W₃VS₇Te (space group P3m1, #156) by DFT (LDA) -> average DOS within approximately ±0.4 eV of the Fermi level 0.219 states/eV per atom, electron spin polarization in an energy window around E_F -15.61 %, largest local magnetic moment (spin contribution) 0.593 μ_B
Ta₄VN₅ (space group P6̄m2, #187), neutral B interstitial, 40-atom host supercell, chemical potentials taken from the elemental phases by r2SCAN+D3(BJ) -> ΔE_f 4.30 eV
SnIn₂GeP₄ (space group Fmm2, #42), neutral Ge-site vacancy, 32-atom supercell by DFT-r2SCAN -> average outward displacement of the defect's nearest neighbors -0.068 Å, largest displacement magnitude among host-lattice atoms 0.310 Å
NaAu3TiTe4 (space group P-43m) by PET-OMAD-S (machine-learned potential) -> ΔH_f -0.35 eV per atom
HfS₃ (space group P2₁/m, #11), substitutional Ru impurity at the S site (site 2 of 3), 4.17% Ru doping by vdW-DF2 -> theoretical largest spacing between adjacent energy levels near the Fermi level 0.561 eV, theoretical HOMO-LUMO energy gap ΔE_HL 0.561 eV; vs experiment: undoped HfS3 (ZrSe3 type, P21/m): optical gap = 2.8 eV (optical absorption)
KNaWO₂F₄ (space group P4/nmm, #129), substitutional N impurity at the O site (site 1 of 2), 25% N doping by DFT-r2SCAN (remark: doubtful) -> theoretical largest spacing between adjacent energy levels near the Fermi level 1.432 eV
Ti3B4 (space group C2/m) by HSEsol -> average DOS within approximately ±0.4 eV of the Fermi level 0.245 states/eV per atom
YSc₂Hf₃N₆ (space group C2/m, #12) by DFT-r2SCAN -> average DOS within approximately ±0.4 eV of the Fermi level 0.207 states/eV per atom
Co₂Ni₂Cu, (101̄0)-oriented slab, ca. 8 Å thick, in the ordered crystal's own setting, outermost Ni sites occupied by Pd by HSE12s -> net magnetization 1.15 μB/atom
Pb₄SnSeTe₄ (space group R3̄m, #166) by PET-OMat-S (machine-learned potential) -> ΔH_f -0.42 eV per atom
In₃NSb₂ (space group I4̄m2, #119), (100) face, 6.3 Å slab by DFT-HSE06 -> conduction band minimum below the vacuum level 4.40 eV
stannite-type Cu₂ZnSnS₄, substitutional Rh impurity at the Zn site, site fraction 1/4 by DFT-r2SCAN (remark: doubtful: the run may have ended in a false, metastable or unconverged electronic or spin state) -> energy of substitution 2.20 eV
full-Heusler HfNi2Sn (space group Fm-3m), (110) surface, 11.0 Å film by DFT-r2SCAN -> surface energy per unit area 1.63 J/m²
CdHg₂S₃ (space group Cmc2₁, #36) by DFT-r2SCAN -> mean atomic volume 25.9 Å^3/atom
Ag3Al (space group C2/c), (001) surface, 9.4 Å film by DFT-r2SCAN -> surface energy per unit area 0.89 J/m²
La₂Pd₂Bi (space group P4/mbm, #127), neutral Bi-on-Pd antisite, 30-atom host supercell, chemical potentials taken from the elemental phases by DFT-HSE06 (remark: doubtful: it includes the strain energy of another functional's geometry) -> ΔE_f 0.64 eV
Nb₃Ru₄Ga (space group R3̄m, #166), substitutional Pd impurity at the Ru site (next to 3 Ga, 5 Nb and 6 Ru), 6.25% Pd doping by DFT-r2SCAN -> a-axis length 4.385 Å, lattice parameter c 21.98 Å, mean dopant-site bond length (CN = 14) 2.906 Å, change in cell volume per atom 0.611 %
Sc₂LiAgHf₂Se₈ (space group Imm2, #44) by PET-MAD-S 1.6 (machine-learned potential) -> K_0 55 GPa
RhPtPdSn (space group Pmmm, #47), neutral Pt-on-Rh antisite, 32-atom host supercell, chemical potentials taken from the elemental phases by PET-OMAD-S (machine-learned potential) -> ΔE_f -0.23 eV
MoPt₈ (space group I4/mmm, #139) by MEAM (force field) (remark: without LO-TO splitting) -> top zone-centre optical mode 186 1/cm
Sn₂WMoS₈ (space group P3m1, #156), substitutional Cl impurity at the S site (site 5 of 8), site fraction 1/32 by r2SCAN+D3(BJ) -> a-axis length 3.379 Å, lattice parameter c 24.52 Å, mean dopant-site bond length (CN = 3) 2.536 Å, change in cell volume per atom 0.352 %
Sc₅Sb₄Se (space group Immm, #71), (100) face, 8.1 Å slab by SOGGA (remark: doubtful: it includes the strain energy of another functional's geometry) -> surface energy per unit area 1.16 J/m²
Ba₅Ag (space group P4/mmm, #123), (110) face, 8.8 Å slab by r2SCAN+SOC -> E_vac − E_F 2.29 eV
TaGaOBr₂Cl₂ (space group P1, #1) by rev-vdW-DF2 -> reciprocal of the direction-averaged inverse hole effective mass 0.718 mₑ, energy of mixing ΔE_mix (reference states: TaGaOCl₄ and TaGaOBr₄, both in space group C2) 3.640 meV atom⁻¹
Nb₄VIr₅ (space group P4/mmm, #123), (110) face, 4.0 Å slab by DFT-r2SCAN -> average nearest-neighbor distance ⟨d_NN⟩ 2.618 Å, z_max − z_min of the slab's atomic positions 2.201 Å, minimum interatomic distance 2.493 Å
Sr₂CdAsSb (space group Cmc2₁, #36), substitutional Sn impurity at the Sb site, site fraction 1/6 by DFT-HSE06 (remark: doubtful) -> energy of substitution 1.69 eV
Cu₂GeS₃ (space group Imm2, #44), (010) face, 5.5 Å slab by DFT-r2SCAN -> average nearest-neighbor distance ⟨d_NN⟩ 2.200 Å, z_max − z_min of the slab's atomic positions 3.857 Å, minimum interatomic distance 2.194 Å
YbBi₂O₄I (space group P4/mmm, #123), neutral O-site vacancy, 32-atom host supercell, chemical potentials taken from the elemental phases by TM (remark: doubtful: it includes the strain energy of another functional's geometry) -> ΔE_f -0.01 eV
CaTlTeI (space group R3m, #160) by SCAN+rVV10 -> effective mass of electrons 0.99 mₑ
Pt5Ag6 (space group C2/m) by HSE12 -> average DOS within approximately ±0.4 eV of the Fermi level 0.325 states/eV per atom
Ga-III (space group I4/mmm, #139), (100) face, 11.2 Å slab by DFT (LDA) -> theoretical energy gap 0.00 eV; vs experiment: bulk Ga (Cmce): band gap = 0 eV (a metal, no gap)
In9Sn2Bi (space group P4/mmm), neutral Sn-on-In antisite (site 3 of 4), 24-atom cell, from the pure elements by DFT-r2SCAN -> ΔE_f 0.21 eV